r2SCAN+rVV10 gives a self-trapped electron in InMg<sub>2</sub>AgSe<sub>4</sub> [#8] (remark: no self-trapped carrier was found) a trapping energy of 0.00 eV.
r²SCAN predicts that a self-trapped hole in CuPt-ordered InGaP2 [R3m] (remark: no self-trapped carrier was found) has a trapping energy of 0.00 eV.